Calculated properties

a-Al2O3 (7.2 OH/nm²), reaction O-H* + Mo(NtBu)2(NMe2)2 → O-Mo(NtBu)2(NMe2)* + HNMe2 (Mo(NtBu)2(NMe2)2 = bis(tert-butylimido)bis(dimethylamido)molybdenum) at a full inhibitor layer of bis(dimethylamino)dimethylsilane (bound by SiMe2(NMe2)2 + H* → SiC4H12N* + C2H7N; 1.8 per nm²), less one molecule per cell,, slab cell with a surface area of 1.11 nm² by optB88-vdW//r2SCAN+rVV10 (remark: not checked against measurements; one patch of a glass that a learned potential made; the slab has a lower form; the top may be a constrained point on the way into the layer) -> ΔE‡ relative to the separated reactants -0.81 eV, inhibitor-induced shift in transition-state energy (inhibited minus uninhibited surface, each at its best site) 0.47 eV
amorphous InGaZnO4 generated with a cooling rate of 270 K/ps, 24 Ga atoms, defect-free, melt-quenched sample 2 by r²SCAN (remark: not checked against measurements; a learned potential made the glass) -> mean initial-state Ga 1s BE shift of the 21 atoms with 4 O nearest neighbors (vs. the overall Ga mean) 0.00 eV, mean initial-state Ga 1s BE shift of the 3 atoms with 5 O nearest neighbors (vs. the overall Ga mean) 0.02 eV
a-SiO2 (4.1 OH/nm²), reaction O-H* + MoCl5 → O-MoCl4* + HCl at a full inhibitor layer of CF3COOH (bound by CF3COOH + OH* → C2O2F3* + H2O; 3.4 per nm²), 1.45 nm² supercell, gas pressure 10 Pa by transition-state theory on r2SCAN+rVV10 (remark: not checked against measurements; a higher saddle may lie on the way; one patch of a glass that a learned potential made; the slab has a lower form; with estimated vibrations) -> log10 of the forward prefactor in s⁻¹ at 400 °C, with the adsorbed state as the initial state 13.2, log10 k_fwd (k_fwd in s⁻¹, adsorbed reactant) at 400 °C -5.0
asymmetric Σ3 (22-1)//(001) tilt boundary about [1-10] in BCC Ta by RPBE (remark: not checked against measurements) -> work of separation 3.98 J/m2
free pair of neutral boron and gallium atoms, Ga → B (at rest), vs. E_lab, classical scattering on the repulsive part of V(r), lowest state found by scalar-relativistic r2SCAN (remark: not checked against measurements) -> nuclear stopping cross section at 745 eV 348 eV Å², nuclear stopping cross section at 2235 eV 560 eV Å², nuclear stopping cross section at 7450 eV 841 eV Å², nuclear stopping cross section at 22350 eV 1000 eV Å²
C interstitial at the (2 -3 5)/(-1 0 -1) asymmetric GB (104°) of NiSi (MnP structure), number 2 of 147 candidate sites, most stable first, ranked by a machine-learned force field, solute areal density 0.79 nm⁻² by r²SCAN (remark: not checked against measurements; may depend on the cell's size) -> segregation energy relative to the most stable site in bulk NiSi (negative if bound) -1.68 eV
Cu2Al3 [P-3m1] by r²SCAN (remark: not checked against measurements) -> Al s contribution to the projected density of states at the Fermi level 12 %, Al p-state weight in the summed PDOS at EF 63 %, PDOS_Al-d(EF)/ΣPDOS(EF) 1 %, Cu s contribution to the projected density of states at the Fermi level 4 %, Cu p-state weight in the summed PDOS at EF 8 %, PDOS_Cu-d(EF)/ΣPDOS(EF) 12 %
thermal ALD of CoAl on Al/Co-terminated CoAl(110) from Co(iPr-amd)2, then Al(N(CH3)2)3, then H2, doses: 10 Pa for 2 s then 100 Pa for 10 s then 100 Pa for 10 s, with 5 s purges, iPr-amd: N,N'-diisopropylacetamidinate by a mean-field microkinetic model on optB88-vdW//rev-vdW-DF2 (worse than guessing on published processes) (remark: this model missed its lab check; the precursor already loosens a ligand as it lands; the model has no sink for the precursor's carbon, so any that stays limits growth; growth, off the film's composition; the co-reactant alone keeps depositing its own metal) -> net GPC (Al, 400 °C) 3.4 atoms/nm², net GPC (Co, 400 °C) 0.70 atoms/nm²